Simulation summary

[HSE06] barium metavanadate (BaV₂O₆) [P2₁/c], (010)-oriented surface, film thickness 7.9 Å: computed energy band gap = 4.0 eV
[r2SCAN] HgIn₂PbCl₄ [C2/m], (010)-oriented surface, film thickness 6.5 Å: surface energy σ = 0.2 J/m^2
[PBEsol] Ta₂NbIn₂Se₆ [R32]: volume = 23 Å³/atom
[r2SCAN] BaCoS2O8 [C2/m]: a-axis lattice constant = 8.176 Å, b = 5.235 Å, length of lattice vector c = 7.818 Å
[HSE06] LiNbO3-type zinc metagermanate [R3c], substitutional copper impurity at the zinc site, substitution level 1/8: computed energy gap between occupied and unoccupied states = 3.173 eV, M_tot per cell = 1 μ_B, largest local magnetic moment (spin contribution) = 0.794 μ_B
[r2SCAN] PtRu2NiGe4 [Pm], Au substituting for Ru (site 1 of 2), 25% Au: a-axis lattice constant = 5.479 Å, b = 3.542 Å, length of lattice vector c = 6.369 Å, mean dopant-site bond length (CN = 6) = 2.666 Å, ΔV/V (per-atom volumes) = 3.751 %
[r2SCAN+rVV10] NbFe2Te3 [P21/m], sheet, 1 layer: total magnetic moment per atom = 0.8 μB/atom
[mBEEF] Nb₂Mn₃Pt [R3̄m], substitutional gold impurity at the platinum site, substitution level 1/4: electronic density of states near the Fermi level (within about 0.4 eV) = 0.920 states/eV per atom
[HSE06] ordered In₀.₂Ga₀.₈N [Cm], neutral missing gallium atom (site 3 of 4), 30-atom simulation cell (remark: doubtful): computed largest gap near EF = 0.543 eV; vs experiment: In0.2Ga0.8N (alloy, P63mc): band gap = 2.4 eV (film, 298 K, n-type, corrected for Fermi energy using interpolated electron mass, resonant Raman scattering)
[BEEF-vdW] HfNi₆Ge₆ [P6/mmm], (101̄1)-oriented surface, film thickness 3.8 Å: electron work function = 4.8 eV
[LDA+U] In2NbVO8 [I-4]: harmonic mean of the directional hole effective masses = 1.928 m_e
[PBEsol] Sc₆As₂S [C2/m], (110)-oriented surface, film thickness 3.5 Å: surface energy σ = 1.5 J/m^2
[PBEsol] Ag₄Al₃ [R3m], neutral missing silver atom (site 4 of 4), supercell of 28 atoms, under aluminum-rich conditions: defect formation energy = 0.9 eV
[PBEsol] FePdNi3 [P-1]: formation energy = 0.0 eV per atom
[r2SCAN+SOC] ordered Sn₀.₇₅Si₀.₂₅O₂ [Immm], substitutional antimony impurity at the tin site (site 1 of 2), substitution level 1/9: computed largest gap near EF = 1.718 eV, computed energy gap between occupied and unoccupied states = 0.000 eV
[PBEsol] Zn3SSeTe [Imm2], (100) surface, 8.1 Å film: computed energy band gap = 1.6 eV